Calculated properties

| Compound | Symmetry | Functional | Remark | Mixing enthalpy with respect to P63mc SiSn and P63mc SiGe [meV atom⁻¹] |
|---|---|---|---|---|
| GeSi$_2$Sn | Cm | DFT (PBEsol) | - | 14.41 |
| Ge$_5$Si$_6$Sn | P31m | DFT (PBE) | doubtful: it includes the strain energy of another functional's geometry | 10.73 |